PET-OMAD-S (machine-learned potential) run on Mg3Hg2O5 [I4/mmm] (remark: without LO-TO splitting) finished: top zone-centre optical mode = 584 cm^-1
mBEEF run on cubic AlCuNiSc [F-43m] finished: formation enthalpy = -0.6 eV per atom